Within rVV10, C4H12F4O2Se2Sn2 (P-1) is found to have a hole mass (harmonic mean over directions) of 2.595 m_e.